First-principles data

InAs (F-43m) with Si replacing 3.7% of the As atoms (6.6×10²⁰ cm⁻³), without spin-orbit coupling, r2SCAN+rVV10 cell size and shape kept as before doping, periodically spaced neutral dopants | HSE06 on r2SCAN geometries (remark: not checked against measurements) | ΔE$_V$ on doping (host-core aligned): 0.145 eV | VBM spectral weight: 92 % | Si-projected weight of the valence-band edge: 5.6 % | ΔE$_C$ on doping (host-core aligned): 0.106 eV | spectral weight retained by the conduction band edge: 98 % | atom-projected weight of Si at the conduction band edge E$_C$: 1.2 %
one K atom on free-standing monolayer 1H-MoS2 with a vacancy of one Mo and all its six S neighbours, at the transition state for passing through | r2SCAN+rVV10 | magnitude of z relative to the sheet midplane: 0.00 Å | Bader partial charge of potassium: 0.67 e | K magnetic moment (Hirshfeld): 0.16 μB | net spin magnetization: 5 μB | closest K–Mo distance: 3.18 Å | deformation energy of the sheet: 0.16 eV
molybdenite (molybdenum disulphide) (P6$_3$/mmc, no. 194), Nb–H complex (Nb$_\text{Mo}$–H$_\text{i}$), 2H polytype, at the measured lattice, charge 0, Cs symmetry, local vibrational mode: the 3rd highest of 3, a bend or wag of H across its bond to S | DFT-r2SCAN (remark: the structure may be metastable in r2SCAN; may lie within the host's longitudinal optical band) | fraction of the mode's kinetic energy localized on the defect's H atom: 0.68 | fraction of the mode's kinetic energy on one S atom 1.36 Å from the defect H atom: 0.23 | vibration angle of the defect's H atom with respect to the c-axis: 90 degrees
gaseous GaF3(OMe2) | PBE0-D3(BJ) | Ga-L bond length (L bound through F): 1.746 Å | Ga-L bond length (L bound through O): 1.998 Å | IAO atomic charge at the Ga center: 1.49 e | QTAIM charge on the central Ga: 2.10 e
a free-standing (111) film of 5 cation layers cut from non-polar orthorhombic (Pbcn) HfO2, indexed on a 4.9 × 5.7 × 5.2 Å cell, with 2 H2O taken up on each face per 48 Å² cell | PBEsol on r2SCAN+rVV10 geometries (remark: the same calculation in r2SCAN+rVV10 missed its lab check) | E$_{surf}$ (mean of both faces, relative to the crystal and free H2O at 0 K): 0.15 J m-2 | ΔE per adsorbed H$_2$O with respect to the clean film (negative when adsorption is favored): -1.830 eV
alpha-quartz silica, interstitial Au atom, charge 0, spin 1/2, about C1 symmetry, nucleus: Au with 4 O at 2.33 to 2.65 Å and 1 Si at 2.42 Å, part of the defect and with the most spin | DFT-HSE06 (remark: this charge is never the stable one) | N↑ − N↓ in the atom's Voronoi cell: 0.424 electrons | PAW-sphere s spin population of the atom: 0.353 electrons | p-orbital spin population in the atom's PAW sphere: 0.012 electrons | N$_d$↑ − N$_d$↓ in the atom's PAW sphere: -0.020 electrons
surface reaction NH_ad → H_ad + N_ad on the Ni termination of δ-Ni$_2$Si(100) (unit cell with b < a < c) | harmonic transition-state theory on optB88-vdW//rev-vdW-DF2 (remark: the same calculation in rev-vdW-DF2 missed its lab check on barriers) | decadic logarithm of the forward rate coefficient in s⁻¹ at 200 °C: -1.2 | decadic logarithm of the forward rate coefficient in s⁻¹ at 300 °C: 1.4 | decadic logarithm of the forward rate coefficient in s⁻¹ at 400 °C: 3.2 | common logarithm of the rate constant of the back reaction in s⁻¹ per site, at 300 °C and unit coverages: 5.6
a-Al$_2$O$_3$ with OH coverage of 7.2 nm⁻², O atom (bonded to H and C, and to Al of the surface) of intact adsorbed EtOH, at a coverage of 0.90/nm² | PBEsol ΔSCF on r2SCAN+rVV10 geometries (remark: one small patch, and a learned potential made the glass; the surface is metastable, as it has a lower form) | BE(O 1s) relative to E$_{vac}$ of the surface prior to adsorption (single-line experimental calibration): 539.66 eV | O 1s CLS relative to the substrate component: 3.62 eV